formula  space group  system  method  remark  result
trigonal Br2La2P  P-3m1, #164  r2SCAN structure  DFT-HSE06  without dispersion, so weakly bound layers or chains may lie too far apart  ballistic-limit conductance per cross-sectional area, current crossing the (0001) plane 0.0250 ×10¹⁵ S/m²; ballistic-limit conductance per cross-sectional area, current crossing the (10-10) plane 0.276 ×10¹⁵ S/m²; ballistic-limit conductance per cross-sectional area, current crossing the (11-20) plane 0.277 ×10¹⁵ S/m²; ballistic-limit conductance per cross-sectional area, current crossing the (10-11) plane 0.260 ×10¹⁵ S/m²
tetragonal Au3Ca5  I4/mcm, #140  r2SCAN structure  DFT-PBEsol  -  ballistic-limit conductance per cross-sectional area, current crossing the (001) plane 0.280 ×10¹⁵ S/m²; ballistic-limit conductance per cross-sectional area, current crossing the (100) plane 0.319 ×10¹⁵ S/m²; ballistic-limit conductance per cross-sectional area, current crossing the (110) plane 0.320 ×10¹⁵ S/m²; ballistic-limit conductance per cross-sectional area, current crossing the (101) plane 0.316 ×10¹⁵ S/m²; ballistic-limit conductance per cross-sectional area, current crossing the (111) plane 0.322 ×10¹⁵ S/m²
ThCr2Si2-type Co2Si2Sr  -  r2SCAN structure  DFT-r2SCAN  -  ballistic-limit conductance per cross-sectional area, current crossing the (001) plane 0.383 ×10¹⁵ S/m²; ballistic-limit conductance per cross-sectional area, current crossing the (100) plane 0.347 ×10¹⁵ S/m²; ballistic-limit conductance per cross-sectional area, current crossing the (110) plane 0.353 ×10¹⁵ S/m²; ballistic-limit conductance per cross-sectional area, current crossing the (101) plane 0.374 ×10¹⁵ S/m²; ballistic-limit conductance per cross-sectional area, current crossing the (111) plane 0.361 ×10¹⁵ S/m²
AuTe2Cl  Cmcm  r2SCAN structure, axes a < c < b  DFT-r2SCAN  without dispersion, so weakly bound layers or chains may lie too far apart; its Fermi surface is small, so slight doping could change this greatly  ballistic-limit conductance per cross-sectional area, current crossing the (001) plane 0.0367 ×10¹⁵ S/m²; ballistic-limit conductance per cross-sectional area, current crossing the (100) plane 0.0467 ×10¹⁵ S/m²; ballistic-limit conductance per cross-sectional area, current crossing the (010) plane 0.00532 ×10¹⁵ S/m²; ballistic-limit conductance per cross-sectional area, current crossing the (110) plane 0.0444 ×10¹⁵ S/m²; ballistic-limit conductance per cross-sectional area, current crossing the (101) plane 0.0474 ×10¹⁵ S/m²; ballistic-limit conductance per cross-sectional area, current crossing the (011) plane 0.0299 ×10¹⁵ S/m²
Mo5Ge3C  P63/mcm  r2SCAN structure  LAK  -  ballistic-limit conductance per cross-sectional area, current crossing the (0001) plane 0.685 ×10¹⁵ S/m²; ballistic-limit conductance per cross-sectional area, current crossing the (10-10) plane 0.340 ×10¹⁵ S/m²; ballistic-limit conductance per cross-sectional area, current crossing the (11-20) plane 0.346 ×10¹⁵ S/m²; ballistic-limit conductance per cross-sectional area, current crossing the (10-11) plane 0.570 ×10¹⁵ S/m²
antifluorite Ir2P  -  r2SCAN structure  DFT-HSE06  the lattice has imaginary phonons at 295 K in one or more functionals  ballistic-limit conductance per cross-sectional area, current crossing the (001) plane 0.783 ×10¹⁵ S/m²; ballistic-limit conductance per cross-sectional area, current crossing the (110) plane 0.809 ×10¹⁵ S/m²; ballistic-limit conductance per cross-sectional area, current crossing the (111) plane 0.828 ×10¹⁵ S/m²
LaNiAsO  P4/nmm  r2SCAN structure  LAK  -  ballistic-limit conductance per cross-sectional area, current crossing the (001) plane 0.0342 ×10¹⁵ S/m²; ballistic-limit conductance per cross-sectional area, current crossing the (100) plane 0.564 ×10¹⁵ S/m²; ballistic-limit conductance per cross-sectional area, current crossing the (110) plane 0.529 ×10¹⁵ S/m²; ballistic-limit conductance per cross-sectional area, current crossing the (101) plane 0.506 ×10¹⁵ S/m²; ballistic-limit conductance per cross-sectional area, current crossing the (111) plane 0.500 ×10¹⁵ S/m²
LuMo6Se8 Chevrel phase  -  r2SCAN structure  DFT-HSE06  -  ballistic-limit conductance per cross-sectional area, current crossing the (0001) plane 0.228 ×10¹⁵ S/m²; ballistic-limit conductance per cross-sectional area, current crossing the (10-10) plane 0.0989 ×10¹⁵ S/m²; ballistic-limit conductance per cross-sectional area, current crossing the (11-20) plane 0.100 ×10¹⁵ S/m²; ballistic-limit conductance per cross-sectional area, current crossing the (10-11) plane 0.151 ×10¹⁵ S/m²
orthorhombic BaCd2Pt  Cmcm, #63  r2SCAN structure, axes a < c < b  DFT-r2SCAN  -  ballistic-limit conductance per cross-sectional area, current crossing the (001) plane 0.382 ×10¹⁵ S/m²; ballistic-limit conductance per cross-sectional area, current crossing the (100) plane 0.441 ×10¹⁵ S/m²; ballistic-limit conductance per cross-sectional area, current crossing the (010) plane 0.262 ×10¹⁵ S/m²; ballistic-limit conductance per cross-sectional area, current crossing the (110) plane 0.427 ×10¹⁵ S/m²; ballistic-limit conductance per cross-sectional area, current crossing the (101) plane 0.434 ×10¹⁵ S/m²; ballistic-limit conductance per cross-sectional area, current crossing the (011) plane 0.363 ×10¹⁵ S/m²
hexagonal STi  P-6m2, #187  r2SCAN structure  DFT-PBEsol  -  ballistic-limit conductance per cross-sectional area, current crossing the (0001) plane 0.0947 ×10¹⁵ S/m²; ballistic-limit conductance per cross-sectional area, current crossing the (10-10) plane 0.0828 ×10¹⁵ S/m²; ballistic-limit conductance per cross-sectional area, current crossing the (11-20) plane 0.0838 ×10¹⁵ S/m²; ballistic-limit conductance per cross-sectional area, current crossing the (10-11) plane 0.0955 ×10¹⁵ S/m²
orthorhombic Li2Tl  Cmcm, #63  r2SCAN structure, axes a < c < b  DFT-PBEsol  -  ballistic-limit conductance per cross-sectional area, current crossing the (001) plane 0.612 ×10¹⁵ S/m²; ballistic-limit conductance per cross-sectional area, current crossing the (100) plane 0.491 ×10¹⁵ S/m²; ballistic-limit conductance per cross-sectional area, current crossing the (010) plane 0.411 ×10¹⁵ S/m²; ballistic-limit conductance per cross-sectional area, current crossing the (110) plane 0.495 ×10¹⁵ S/m²; ballistic-limit conductance per cross-sectional area, current crossing the (101) plane 0.556 ×10¹⁵ S/m²; ballistic-limit conductance per cross-sectional area, current crossing the (011) plane 0.591 ×10¹⁵ S/m²
hexagonal BaPtSb  P-6m2, #187  r2SCAN structure  DFT-HSE06  without dispersion, so weakly bound layers or chains may lie too far apart  ballistic-limit conductance per cross-sectional area, current crossing the (0001) plane 0.146 ×10¹⁵ S/m²; ballistic-limit conductance per cross-sectional area, current crossing the (10-10) plane 0.477 ×10¹⁵ S/m²; ballistic-limit conductance per cross-sectional area, current crossing the (11-20) plane 0.489 ×10¹⁵ S/m²; ballistic-limit conductance per cross-sectional area, current crossing the (10-11) plane 0.395 ×10¹⁵ S/m²
orthorhombic PV2  Pnma, #62  r2SCAN structure, axes b < a < c  DFT-r2SCAN  -  ballistic-limit conductance per cross-sectional area, current crossing the (001) plane 0.570 ×10¹⁵ S/m²; ballistic-limit conductance per cross-sectional area, current crossing the (100) plane 0.676 ×10¹⁵ S/m²; ballistic-limit conductance per cross-sectional area, current crossing the (010) plane 0.580 ×10¹⁵ S/m²; ballistic-limit conductance per cross-sectional area, current crossing the (110) plane 0.600 ×10¹⁵ S/m²; ballistic-limit conductance per cross-sectional area, current crossing the (101) plane 0.635 ×10¹⁵ S/m²; ballistic-limit conductance per cross-sectional area, current crossing the (011) plane 0.579 ×10¹⁵ S/m²
Heusler AlNbRu2  -  r2SCAN structure  DFT-r2SCAN  its Fermi surface is small, so slight doping could change this greatly; it has a gap, or nearly one, in some functional, so may be no metal  ballistic-limit conductance per cross-sectional area, current crossing the (001) plane 0.0316 ×10¹⁵ S/m²; ballistic-limit conductance per cross-sectional area, current crossing the (110) plane 0.0336 ×10¹⁵ S/m²; ballistic-limit conductance per cross-sectional area, current crossing the (111) plane 0.0350 ×10¹⁵ S/m²
orthorhombic NiPd2Te2  Ibam, #72  r2SCAN structure, axes c < a < b  DFT-PBEsol  -  ballistic-limit conductance per cross-sectional area, current crossing the (001) plane 0.421 ×10¹⁵ S/m²; ballistic-limit conductance per cross-sectional area, current crossing the (100) plane 0.417 ×10¹⁵ S/m²; ballistic-limit conductance per cross-sectional area, current crossing the (010) plane 0.428 ×10¹⁵ S/m²; ballistic-limit conductance per cross-sectional area, current crossing the (110) plane 0.439 ×10¹⁵ S/m²; ballistic-limit conductance per cross-sectional area, current crossing the (101) plane 0.417 ×10¹⁵ S/m²; ballistic-limit conductance per cross-sectional area, current crossing the (011) plane 0.424 ×10¹⁵ S/m²
orthorhombic AlHf3N  Cmcm, #63  r2SCAN structure, axes a < c < b  DFT-HSE06  -  ballistic-limit conductance per cross-sectional area, current crossing the (001) plane 0.407 ×10¹⁵ S/m²; ballistic-limit conductance per cross-sectional area, current crossing the (100) plane 0.722 ×10¹⁵ S/m²; ballistic-limit conductance per cross-sectional area, current crossing the (010) plane 0.210 ×10¹⁵ S/m²; ballistic-limit conductance per cross-sectional area, current crossing the (110) plane 0.695 ×10¹⁵ S/m²; ballistic-limit conductance per cross-sectional area, current crossing the (101) plane 0.690 ×10¹⁵ S/m²; ballistic-limit conductance per cross-sectional area, current crossing the (011) plane 0.352 ×10¹⁵ S/m²
cubic CGaY3  Pm-3m, #221  r2SCAN structure  DFT-r2SCAN  its Fermi surface is small, so slight doping could change this greatly  ballistic-limit conductance per cross-sectional area, current crossing the (001) plane 0.0266 ×10¹⁵ S/m²; ballistic-limit conductance per cross-sectional area, current crossing the (110) plane 0.0244 ×10¹⁵ S/m²; ballistic-limit conductance per cross-sectional area, current crossing the (111) plane 0.0247 ×10¹⁵ S/m²
D023 InPd3  -  r2SCAN structure  LAK  -  ballistic-limit conductance per cross-sectional area, current crossing the (001) plane 0.247 ×10¹⁵ S/m²; ballistic-limit conductance per cross-sectional area, current crossing the (100) plane 0.280 ×10¹⁵ S/m²; ballistic-limit conductance per cross-sectional area, current crossing the (110) plane 0.274 ×10¹⁵ S/m²; ballistic-limit conductance per cross-sectional area, current crossing the (101) plane 0.275 ×10¹⁵ S/m²; ballistic-limit conductance per cross-sectional area, current crossing the (111) plane 0.277 ×10¹⁵ S/m²
Pd5InP  P4/mmm  r2SCAN structure  LAK  -  ballistic-limit conductance per cross-sectional area, current crossing the (001) plane 0.300 ×10¹⁵ S/m²; ballistic-limit conductance per cross-sectional area, current crossing the (100) plane 0.226 ×10¹⁵ S/m²; ballistic-limit conductance per cross-sectional area, current crossing the (110) plane 0.237 ×10¹⁵ S/m²; ballistic-limit conductance per cross-sectional area, current crossing the (101) plane 0.246 ×10¹⁵ S/m²; ballistic-limit conductance per cross-sectional area, current crossing the (111) plane 0.244 ×10¹⁵ S/m²
LiPt3B  P-62m  r2SCAN structure  DFT-HSE06  -  ballistic-limit conductance per cross-sectional area, current crossing the (0001) plane 0.914 ×10¹⁵ S/m²; ballistic-limit conductance per cross-sectional area, current crossing the (10-10) plane 0.332 ×10¹⁵ S/m²; ballistic-limit conductance per cross-sectional area, current crossing the (11-20) plane 0.324 ×10¹⁵ S/m²; ballistic-limit conductance per cross-sectional area, current crossing the (10-11) plane 0.865 ×10¹⁵ S/m²
TaPt3  Pmmn  r2SCAN structure, axes a < c < b  r2SCAN + spin-orbit coupling  -  ballistic-limit conductance per cross-sectional area, current crossing the (001) plane 0.240 ×10¹⁵ S/m²; ballistic-limit conductance per cross-sectional area, current crossing the (100) plane 0.447 ×10¹⁵ S/m²; ballistic-limit conductance per cross-sectional area, current crossing the (010) plane 0.479 ×10¹⁵ S/m²; ballistic-limit conductance per cross-sectional area, current crossing the (110) plane 0.451 ×10¹⁵ S/m²; ballistic-limit conductance per cross-sectional area, current crossing the (101) plane 0.399 ×10¹⁵ S/m²; ballistic-limit conductance per cross-sectional area, current crossing the (011) plane 0.378 ×10¹⁵ S/m²
cubic Al2La5Ru3  I2_13, #199  r2SCAN structure  DFT-r2SCAN  -  ballistic-limit conductance per cross-sectional area, current crossing the (001) plane 0.242 ×10¹⁵ S/m²; ballistic-limit conductance per cross-sectional area, current crossing the (110) plane 0.241 ×10¹⁵ S/m²; ballistic-limit conductance per cross-sectional area, current crossing the (111) plane 0.242 ×10¹⁵ S/m²
tetragonal Ni2Si2Y  I4/mmm, #139  -  DFT-PBEsol  not checked against measurements  ballistic-limit conductance per cross-sectional area, current crossing the (001) plane 0.827 ×10¹⁵ S/m²; ballistic-limit conductance per cross-sectional area, current crossing the (100) plane 0.684 ×10¹⁵ S/m²; ballistic-limit conductance per cross-sectional area, current crossing the (110) plane 0.656 ×10¹⁵ S/m²; ballistic-limit conductance per cross-sectional area, current crossing the (101) plane 0.731 ×10¹⁵ S/m²; ballistic-limit conductance per cross-sectional area, current crossing the (111) plane 0.685 ×10¹⁵ S/m²; orientation-averaged ballistic conductance per unit area 0.748 ×10¹⁵ S/m²
orthorhombic Ca2MgPt2  Immm, #71  -  DFT-PBEsol  not checked against measurements  ballistic-limit conductance per cross-sectional area, current crossing the (001) plane 0.387 ×10¹⁵ S/m²; ballistic-limit conductance per cross-sectional area, current crossing the (100) plane 0.530 ×10¹⁵ S/m²; ballistic-limit conductance per cross-sectional area, current crossing the (010) plane 0.560 ×10¹⁵ S/m²; ballistic-limit conductance per cross-sectional area, current crossing the (110) plane 0.553 ×10¹⁵ S/m²; ballistic-limit conductance per cross-sectional area, current crossing the (101) plane 0.529 ×10¹⁵ S/m²; ballistic-limit conductance per cross-sectional area, current crossing the (011) plane 0.534 ×10¹⁵ S/m²